Simulation summary

We ran rev-vdW-DF2 on the surface reaction Mo((CH3)3CN)_ads → Mo_ads + (CH3)3CN_ads on Mo(321) (remark: this method missed its lab check) and found that its transition-state energy relative to the adsorbed reactant is 0.64 eV.
We ran B2GP-PLYP-D3(BJ)//ωB97X-D3(BJ) on the gas-phase dissociative electron attachment e⁻ + SiH2Et2 → SiHEt2⁻ + H (remark: not checked against measurements) and found that its 0 K thermochemical threshold energy is 2.94 eV.
We ran ωB97M(2) with measured sublimation enthalpies and rev-vdW-DF2's formation energy of the solid on the reaction Ta(CH3O)5(g) + 3 Al(CH3)3(g) → Al3Ta(s) + 5 CO(g) + 3 H2(g) + 9 CH4(g) (remark: the same calculation in ωB97M-V missed its lab check) and found that its enthalpy of reaction at 298 K is 2.53 eV.
We ran ωB97M-V//r2SCAN+rVV10 on an inhibitor layer of HCOOH (bound by HCOOH + NH2* → CHO2* + NH3) on amorphous Si3N4 with 4.3 NH2 and 4.3 NH per nm² (1.16 nm² cell) (remark: r2SCAN+rVV10 missed its lab check on layers' densities and losses; one patch of a glass that a learned potential made; the slab has a lower form) and found that its number of molecules per unit area at saturation (until sites run out or further molecules gain over 0.6 eV less than the first) is 4.3 molecules per nm².